Formula, Space group, Case, Theory, Result
Sn2SSe, R-3m, "-3% biaxial strain in the (10-10) plane, other dimensions held", GGA-PBE, lowest zone-center optical phonon frequency (negative if imaginary) 33.33 cm⁻¹
rhombohedral sodium aluminum dioxide (NaAlO2), R3m, at 4.5 GPa, GGA-PBE, average electron effective mass 0.41 m_0
HfPtSSe3, P3m1, -, r²SCAN+D3(BJ), D_calc 7.793 g/cm³; average nearest-neighbor distance 2.543 angstrom; lattice constant a 3.690 angstrom; c 11.61 angstrom; average distance from the Hf site to its 6 nearest neighbors 2.601 angstrom
tetragonal In2AlP2As, I-4m2, -, GGA-PBE, calculated electronic band gap 0.7 eV
tetragonal InAgO (indium silver oxide), P-42m, -, GGA-PBE, formation energy -0.2 eV per atom
monoclinic BAl7N8, Cm, -, GGA-PBEsol, average distance from the B site to its 4 nearest neighbors 1.660 angstrom
Ta4NbCr3C4, Pm, -, SCAN, average volume per atom 12 Å³/atom
Li2NaSb, Fm-3m, on the lattice of Li2NaBi, PBEsol0, calculated minimum direct band gap 3.111 eV